DFT results

| Formula | Symmetry | Method | Magnetic moment [Bohr magnetons per atom] |
|---|---|---|---|
| Fe₈NbHf₃ | R3m | r²SCAN | 1.2 |